Compound & Symmetry & System & Theory & Remark & Result \\
\hline
H interstitial in amorphous In-Si-O (In:Si = 5:1) & - & averaged over samples & r²SCAN & a learned potential made the glass; not checked against measurements; the RPA puts such levels lower in energy & (+1/-1) transition level below the conduction band minimum (most stable site for each charge state, hydride only for charge -1) -1.13 eV \\
interstitial H in amorphous In-W oxide (In:W = 14:1) & - & mean over sites & DD-PBE0 & a learned potential made the glass; not checked against measurements; single trapped electrons weren't searched, and may be lower in hybrids & charge transition level ε(+1/-1) below the CBM with the -1 state restricted to the hydride -0.88 eV \\
N-doped amorphous Ga-Zn-O (one N_O, Ga:Zn = 5:1) & - & O site, d(Ga–O) = 1.81, 1.92 Å and d(Zn–O) = 2.02 Å in the defect-free cell & HSE & a learned potential made the glass; not checked against measurements, and a related check on crystals missed; a single hole may be bound too weakly; one site in one model & donor ionization energy (+/0) 1.53 eV; (0/-) CTL below the CBM 1.51 eV; (+/0) CTL above the VBM 1.87 eV; acceptor ionization energy (0/-) 1.88 eV \\
rhombohedral LiNbO3 & R3c, #161 & Al_i defect & DD-RSH-CAM & a lower state may be missing; the guest may have taken a host atom's site; this method missed its lab check & (2+/+) CTL below the CBM 0.38 eV \\